Computed values

| Crystal | Space group | System | Functional | Remark | Result |
|---|---|---|---|---|---|
| CoNi5Cu4 | P4/mmm | -2.4% uniaxial strain along [100] | r2SCAN | doubtful: the average over energy may be far from the value at the Fermi level itself, and can even change the other way | mean density of states in a window of roughly ±0.2 eV centred on EF 0.884 states/eV per atom |
| Pb4Cu4TeSSe4 | P-1 | - | MS2 | doubtful: it includes the strain energy of another functional's geometry | formation energy per atom -0.21 eV/atom |
| HgSnSTe | I-4m2 | - | PBEsol | - | reflectance at 589 nm 60.18 %; real part of the complex refractive index at 589 nm 3.754; real part of the complex refractive index at 193 nm 1.296; imaginary part of the refractive index at 193 nm 1.736 |
| YSiGe | P63/mmc | - | r2SCAN | - | density 5.148 g cm⁻³; average nearest-neighbor distance 2.676 Å |
| UReB3 | P63/mmc | - | WC | - | theoretical bandgap energy 0.00 eV |
| Co3PtAl4 | Pmmm | - | LDA | - | theoretical bandgap energy 0.00 eV |
| Ag5F4I | I4/m | - | PBEsol | - | formation energy per atom -0.75 eV/atom |
| La8Pt2Se2TeS3 | C2/m | - | HSE06 | - | theoretical bandgap energy 0.00 eV |
| sodium lithium oxide (NaLi5O6) | R32 | - | r2SCAN | - | theoretical bandgap energy 2.32 eV |
| ordered Ge0.25Si0.75O2 | P2/m | - | PBEsol | - | mh* (harmonic average over directions) 1.240 m₀ |
| Pt2Ni3Pb4 intermetallic | P3m1 | -1.5% biaxial strain in the (0001) plane | HSE06 | - | mean density of states in a window of roughly ±0.2 eV centred on EF 0.370 states/eV per atom; strain-induced change in total energy 5.968 meV/atom; direction-averaged in-plane stress σip (positive for tension) -3.447 GPa |
| Au4Ni intermetallic | I4/mmm | on the lattice of Pd4Ni | HISS | - | mean density of states in a window of roughly ±0.2 eV centred on EF 0.263 states/eV per atom |